Gd2CuO4 in I4/mmm was studied in DFT-PBEsol, where its formation energy equals -2.75 eV per atom. Within DFT (r2SCAN), orthorhombic WMoAuAl5 in No. 25 is found to have a formation energy of -0.29 eV per atom.